1. In_i near the amorphous SiO2/amorphous InGaZnO4 interface, model 2, 3.7 Å deep in the amorphous SiO2 measured from interface #2, number of O bonds 4 for charge +3 e and 1 for charge +1 e: TASK (remark: one site in one model; a metastable level in HSE06; includes a wider rearrangement of the stack; not converged with the cell's size; the same calculation in HSE06 missed its lab check) (+2/+1) charge transition level above the VBM of amorphous InGaZnO4 1.08 eV
2. Zn on Hf's site near the interface of amorphous HfO2 on amorphous InGaZnO4, 5.5 Å into the amorphous HfO2 from interface 2, at a site bonded to 7 O: TASK (remark: one site in one model; a metastable level in HSE06; involves a charge at which the stack's own anions bond to each other; the same calculation in HSE06 missed its lab check) (0/-1) charge transition level above the VBM of amorphous InGaZnO4 0.85 eV
3. N on O's site with added F near the interface of amorphous Al2O3 on amorphous InGaZnO4, 6.5 Å into the amorphous InGaZnO4 from interface 1: TASK (remark: one site in one model; one charge is only metastable; the glass itself may hold the carrier; includes a wider rearrangement of the stack; its depth differs with its charge; the same calculation in HSE06 missed its lab check) (0/-1) charge transition level above the VBM of amorphous InGaZnO4 2.63 eV